the third transition state in the aqueous cleavage of the Si-O bond of Si(OSiH3)F2-OSiH3 (a cluster model of SiO2) by F⁻, 6 further explicit waters, etchant at 1 mol/L, associative path; at this point: 2 H transfers / ωB97M-V/SMD//B3LYP-D4 / Wiberg bond index of the Si–O bond to the leaving group: 0.50 / intrinsic atomic orbital partial charge on the central silicon atom: 1.91 e / IAO partial charge of the leaving oxygen atom: -0.99 e
second intermediate in the aqueous cleavage of the Si-O bond of Si-OH at a bridgehead of the cage Si(OSiH2O)3SiH (a cluster model of SiO2) by H3PO4, 3 further explicit waters, etchant at 1 mol/L, associative path; at this point: adduct / ωB97M-V/SMD//B3LYP-D4 / Wiberg bond index of the Si–O bond to the leaving group: 0.36 / intrinsic atomic orbital partial charge on the central silicon atom: 1.88 e / IAO partial charge of the leaving oxygen atom: -0.69 e
first transition state in the aqueous cleavage of the Si-O bond of Si(OH)3-OB(OH)3⁻ (a cluster model of borosilicate glass) by H2PO4⁻, 3 further explicit waters, etchant at 1 mol/L, associative path; at this point: Si-O forms and H transfer / ωB97M-V/SMD//B3LYP-D4 (remark: continuum solvation is poor at so high a charge) / Wiberg bond index of the Si–O bond to the leaving group: 0.63 / intrinsic atomic orbital partial charge on the central silicon atom: 1.86 e / IAO partial charge of the leaving oxygen atom: -0.83 e / Wiberg bond index of the forming Si–O bond: 0.41
first transition state in the aqueous cleavage of the Si-O bond of Si(NH2)3-OSiH3 (a cluster model of silicon oxynitride) by OH⁻ with N(CH3)4⁺, 3 further explicit waters, etchant at 1 mol/L, its parts already together, associative path; at this point: Si-O forms and H transfer / ωB97M-V/SMD//B3LYP-D4 / Wiberg bond index of the Si–O bond to the leaving group: 0.62 / intrinsic atomic orbital partial charge on the central silicon atom: 1.75 e / IAO partial charge of the leaving oxygen atom: -1.03 e / Wiberg bond index of the forming Si–O bond: 0.21
solvated second intermediate (INT2) in H3O⁺-assisted HF cleavage of the Si-N bond of cluster Si(NH2)3-N(CH3)SiH3 (SiCN model) in aqueous solution, 3 further explicit waters, etchant at 1 mol/L, its parts already together, associative path; at this point: adduct / ωB97M-V/SMD//B3LYP-D4 / WBI(Si–O, new bond): 0.74
fourth intermediate in the aqueous cleavage of the Si-O bond of SiF3-OSn(OH)3 (a cluster model of a silicate of Sn) by HF2⁻, 3 further explicit waters, etchant at 1 mol/L, associative path; at this point: adduct / ωB97M-V/SMD//B3LYP-D4 / Wiberg bond index of the Si–O bond to the leaving group: 0.43 / intrinsic atomic orbital partial charge on the central silicon atom: 1.97 e / IAO partial charge of the leaving oxygen atom: -0.84 e
the second transition state in the aqueous cleavage of the Si-O bond of Si(NH2)2(OH)-OSiH3 (a cluster model of silicon oxynitride) by F⁻ with NH4⁺, 3 further explicit waters, etchant at 1 mol/L, its parts already together, associative path; at this point: H transfer / ωB97M-V/SMD//B3LYP-D4 / Wiberg bond index of the Si–O bond to the leaving group: 0.69 / intrinsic atomic orbital partial charge on the central silicon atom: 1.83 e / IAO partial charge of the leaving oxygen atom: -1.01 e
intermediate 2 for H3PO4-aided hydrolysis of the Si–O bond of Si(OH)3–OSi(OH)F2, a cluster model of SiO2, in water, 3 further explicit waters, etchant at 1 mol/L, associative path; at this point: adduct / ωB97M-V/SMD//B3LYP-D4 / Wiberg bond index of the Si–O bond to the leaving group: 0.44
first transition state of Si-O bond breaking in the wet etching of SiO2 by aqueous HF2⁻ (cluster model Si(OH)2F-OSi(OH)3), 1 further explicit water, etchant at 1 mol/L, associative path; at this point: Si-F forms / ωB97M-V/SMD//B3LYP-D4 / Wiberg bond index of the Si–O bond to the leaving group: 0.71 / intrinsic atomic orbital partial charge on the central silicon atom: 1.97 e / IAO partial charge of the leaving oxygen atom: -1.03 e / Wiberg bond index of the forming Si–F bond: 0.20
the second transition state in the aqueous cleavage of the Si-O bond of Si(OH)3-OH by water (helped by NH3), 3 further explicit waters, etchant at 1 mol/L, associative path; at this point: H transfer / ωB97M-V/SMD//B3LYP-D4 / Wiberg bond index of the Si–O bond to the leaving group: 0.60 / intrinsic atomic orbital partial charge on the central silicon atom: 1.87 e / IAO partial charge of the leaving oxygen atom: -0.96 e
first intermediate in the aqueous cleavage of the Si-O bond of Si(OH)3-OB(OH)2 (a cluster model of borosilicate glass) by HF2⁻ with NH4⁺, 3 further explicit waters, etchant at 1 mol/L, its parts already together, associative path; at this point: adduct / ωB97M-V/SMD//B3LYP-D4 / Wiberg bond index of the Si–O bond to the leaving group: 0.54 / intrinsic atomic orbital partial charge on the central silicon atom: 1.91 e / IAO partial charge of the leaving oxygen atom: -0.89 e / WBI(Si–F, new bond): 0.49
the second transition state in the aqueous cleavage of the Si-O bond of Si(GeH3)3-OH (a cluster model of SiGe) by OH⁻, 3 further explicit waters, etchant at 1 mol/L, associative path; at this point: Si-O breaks and H transfer / ωB97M-V/SMD//B3LYP-D4 / Wiberg bond index of the Si–O bond to the leaving group: 0.12 / intrinsic atomic orbital partial charge on the central silicon atom: 0.70 e / IAO partial charge of the leaving oxygen atom: -0.92 e
second transition state in the aqueous cleavage of the Si-O bond of Si(NH2)(OH)2-OSiH3 (a cluster model of silicon oxynitride) by OH⁻ with N(CH3)4⁺, 3 further explicit waters, etchant at 1 mol/L, its parts already together, associative path; at this point: H transfer / ωB97M-V/SMD//B3LYP-D4 / Wiberg bond index of the Si–O bond to the leaving group: 0.53 / intrinsic atomic orbital partial charge on the central silicon atom: 1.82 e / IAO partial charge of the leaving oxygen atom: -1.04 e
second TS in the Si-O bond-breaking reaction of the SiO2 model cluster Si(OH)3-OSi(OH)2F with OH⁻(aq), 3 further explicit waters, etchant at 1 mol/L, associative path; at this point: Si-O breaks / ωB97M-V/SMD//B3LYP-D4 / Wiberg bond index of the Si–O bond to the leaving group: 0.26 / intrinsic atomic orbital partial charge on the central silicon atom: 1.88 e / IAO partial charge of the leaving oxygen atom: -1.05 e
fifth intermediate in the aqueous cleavage of the Si-O bond of Si(NH2)2(OH)-OSiH3 (a cluster model of silicon oxynitride) by HF with HCl, 3 further explicit waters, etchant at 1 mol/L, its parts already together, associative path; at this point: adduct / ωB97M-V/SMD//B3LYP-D4 / Wiberg bond index of the Si–O bond to the leaving group: 0.55 / intrinsic atomic orbital partial charge on the central silicon atom: 1.84 e / IAO partial charge of the leaving oxygen atom: -1.01 e / WBI(Si–F, new bond): 0.49
fourth transition state in the aqueous cleavage of the Si-O bond of SiF3-OAl(OH)3⁻ (a cluster model of a silicate of Al) by HF, 3 further explicit waters, etchant at 1 mol/L, associative path; at this point: H transfer / ωB97M-V/SMD//B3LYP-D4 / Wiberg bond index of the Si–O bond to the leaving group: 0.42 / intrinsic atomic orbital partial charge on the central silicon atom: 2.00 e / IAO partial charge of the leaving oxygen atom: -0.86 e
first intermediate in the aqueous cleavage of the Si-O bond of Si(OH)3-OGe(OH)3 (a cluster model of SiGe's oxide) by HF with HCl, 3 further explicit waters, etchant at 1 mol/L, its parts already together, associative path; at this point: adduct / ωB97M-V/SMD//B3LYP-D4 / Wiberg bond index of the Si–O bond to the leaving group: 0.56 / intrinsic atomic orbital partial charge on the central silicon atom: 1.92 e / IAO partial charge of the leaving oxygen atom: -0.99 e / WBI(Si–F, new bond): 0.49
intermediate in the aqueous cleavage of the Si-O bond of Si(OH)2-O in the ring Si(OH)2O(Si(OH)2O) (a cluster model of strained SiO2) by HF with H3O⁺, 3 further explicit waters, etchant at 1 mol/L, its parts already together, associative path; at this point: adduct / ωB97M-V/SMD//B3LYP-D4 / Wiberg bond index of the Si–O bond to the leaving group: 0.48 / intrinsic atomic orbital partial charge on the central silicon atom: 1.95 e / IAO partial charge of the leaving oxygen atom: -0.86 e / WBI(Si–F, new bond): 0.54
second transition state in the aqueous cleavage of the Si-O bond of Si(C6H5)(OH)2-OSiH3 (a cluster model of a low-k film or a silane's monolayer) by F⁻, 3 further explicit waters, etchant at 1 mol/L, associative path; at this point: Si-O breaks / ωB97M-V/SMD//B3LYP-D4 / Wiberg bond index of the Si–O bond to the leaving group: 0.22 / intrinsic atomic orbital partial charge on the central silicon atom: 1.83 e / IAO partial charge of the leaving oxygen atom: -1.03 e
first transition state in the aqueous cleavage of the Si-O bond of Si(OH)3-OH by HF2⁻, 6 further explicit waters, etchant at 1 mol/L, associative path; at this point: Si-F forms / ωB97M-V/SMD//B3LYP-D4 / Wiberg bond index of the Si–O bond to the leaving group: 0.69 / intrinsic atomic orbital partial charge on the central silicon atom: 1.91 e / IAO partial charge of the leaving oxygen atom: -0.89 e / Wiberg bond index of the forming Si–F bond: 0.23
intermediate 2 for water attack cleaving the Si–O bond of Si(OH)2F–OSi(OH)3, a cluster model of SiO2, in aqueous solution, 2 further explicit waters, in pure water, associative path; at this point: adduct / ωB97M-V/SMD//B3LYP-D4 / Wiberg bond index of the Si–O bond to the leaving group: 0.55 / intrinsic atomic orbital partial charge on the central silicon atom: 1.92 e / IAO partial charge of the leaving oxygen atom: -1.04 e
first intermediate in the aqueous cleavage of the Si-O bond of SiF3-OTi(OH)3 (a cluster model of a silicate of Ti) by HF2⁻, 3 further explicit waters, etchant at 1 mol/L, associative path; at this point: adduct / ωB97M-V/SMD//B3LYP-D4 / Wiberg bond index of the Si–O bond to the leaving group: 0.70 / intrinsic atomic orbital partial charge on the central silicon atom: 2.04 e / IAO partial charge of the leaving oxygen atom: -0.85 e
the fifth transition state in the aqueous cleavage of the Si-O bond of SiF3-OSiH3 (a cluster model of SiO2) by F⁻, 6 further explicit waters, etchant at 1 mol/L, associative path; at this point: Si-O breaks / ωB97M-V/SMD//B3LYP-D4 / Wiberg bond index of the Si–O bond to the leaving group: 0.10 / intrinsic atomic orbital partial charge on the central silicon atom: 2.02 e / IAO partial charge of the leaving oxygen atom: -0.88 e
second transition state in the aqueous cleavage of the Si-O bond of Si(NH2)2(OH)-OSiH3 (a cluster model of silicon oxynitride) by water (helped by NH3), 3 further explicit waters, etchant at 1 mol/L, associative path; at this point: H transfer / ωB97M-V/SMD//B3LYP-D4 / Wiberg bond index of the Si–O bond to the leaving group: 0.57 / intrinsic atomic orbital partial charge on the central silicon atom: 1.80 e / IAO partial charge of the leaving oxygen atom: -1.03 e